- HF-promoted aqueous Si–F hydrolysis in SiH(SiH3)2–F (a model cluster for Si after halogen etching), 3 more waters included explicitly, 1 mol dm⁻³ etchant, proceeds directly with no adduct: PBE0-D3(BJ)/SMD//B3LYP-D4 (remark: this method missed its lab check; the change with temperature is unreliable) lg(k/s⁻¹) per bond from Eyring theory at 80 °C and c(etchant) = 1 mol/L 1.4